DFT results

formula; space group; system; theory; remark; isotropic ²⁵Mg hyperfine coupling a [MHz]; axial ²⁵Mg hyperfine coupling b (A∥ = a + 2b) [MHz]
MgO (magnesium monoxide); Fm-3m, #225; Au_Mg, charge +1, spin 1, about Oh symmetry, nucleus: Mg with 6 O at 2.06 to 2.10 Å, 4.26 Å from the atom with the most spin, mean of 6 alike; DD-PBE0 on HSE06 geometries; the isotropic part lacks core polarization; -1.41; -0.28